Calculated properties

compound, symmetry, method, remark, maximum spin magnetic moment on a single atom [μB]
Mn₂VCr₃W₂O₁₆, "Imm2, no. 44", HSE, not the ground state, 3.790